First-principles data

At the r2SCAN+D3(BJ) level, C$_{10}$Br$_{8}$N$_{2}$ (space group P2$_{1}$/c, #14) (at p = 3 GPa) (remark: without LO-TO splitting) shows an ω$_{max}$(Γ) of 2149 1/cm.